r²SCAN with HSE06 band edges gives a Mo monovacancy in monoclinic Bi₃InMo₂O₁₂ (space group C2/c) (at the allowed chemical potentials that minimize its formation energy) (remark: further charges may be stable) a formation energy with Fermi level at valence band top (charge -6) of 17.80 eV.
r2SCAN predicts that a random alloy of V0.733Nb0.267B (space group Cmcm) has a formation energy of -0.84 eV per atom.
r²SCAN+rVV10 with HSE06 band edges predicts that Tb on the La site in rhombohedral SrLaSbTe (space group R3m) (at the allowed chemical potentials that minimize its formation energy) has a formation energy with Fermi level in mid gap of 0.20 eV.
r²SCAN with HSE06 band edges gives a Mg monovacancy in hexagonal LiMg₂RuH₇ (space group P6₃/mmc) (μ_i fixed by the host's decomposition phases) (remark: further charges may be stable) a formation energy with Fermi level at valence band top (charge 0) of 2.43 eV and a formation energy with Fermi level at valence band top (charge -2) of 8.17 eV.